{"compound": "bare W(110) versus amorphous Si3N4 with 4.3 NH2 and 4.3 NH per nm²", "system": "initial uptake of HfCl4 after the inhibitor (dimethylamino)trimethylsilane (100 Pa; a full layer wherever it stays), precursor at 10 Pa", "method": "transition-state theory on optB88-vdW//r²SCAN+rVV10 (no better than guessing on published processes)", "remark": "r2SCAN+rVV10 missed its lab check on sticking probabilities; first steps on ideal surfaces, not a film's selectivity; one patch of a glass that a learned potential made; the slab has a lower form; this approach missed its lab check on selectivity; uptake on Si3N4 may be too high; uptake on W(110) is rough", "base-10 logarithm of the uptake rate on W(110) relative to Si3N4 at 150 °C": -5.7, "base-10 logarithm of the uptake rate on W(110) relative to Si3N4 at 250 °C": -5.5}